Computed values

harmonic transition-state theory on RPBE//rev-vdW-DF2 predicts that the reaction AlH(CH3)Cl* → AlH(CH3)* + Cl* on Al/Sc-terminated Al3Sc(111) has a lg(k<sub>fwd</sub>/s⁻¹) at 200 °C of 11.7, a lg(k<sub>fwd</sub>/s⁻¹) at 300 °C of 11.8, a lg(k<sub>fwd</sub>/s⁻¹) at 400 °C of 11.9, a lg(k<sub>rev</sub>/s⁻¹) at 300 °C, site-normalised, unit coverages of 9.4 and a log10 γ at 300 °C, γ = reaction probability per gas-surface collision of 0.0.
r2SCAN+rVV10 predicts that the band of the antisymmetric Si-Cl stretch of Cl bonded to Si (2 modes per cell) at the reacting site after the step Si-H* + SiCl4 → Si-SiCl3* + HCl on H–Si(100)(2×1) with one Si–H bond per dimer atom (1.2 nm² surface cell) (remark: the product may have lower forms) has a harmonic vibrational frequency of the band's lowest mode of 562 cm-1, an ω<sub>harm</sub> (highest mode of the band) of 570 cm-1, a harmonic wavenumber ν̃ probed by a surface-normal electric field of 562 cm-1 and a band position (harmonic, electric vector parallel to the surface) of 567 cm-1.